## strontium titanate [P4mm], Li atom occupying a Sr lattice site, at the defect's most favorable μ limit
r2SCAN with HSE06 band edges results
remark: By its imaginary polar vibration the perfect crystal would distort at 0 K, and these numbers are for the undistorted form
defect formation energy of the +1 charge state for EF at the valence band edge: 1.84 eV
defect formation energy of the -1 charge state for EF at the valence band edge: 2.66 eV